{"compound": "HgCd₂Se₂S", "space_group": "Cmc2₁", "method": "r2SCAN+rVV10", "remark": "without LO-TO splitting", "highest zone-center phonon frequency [cm-1]": 276}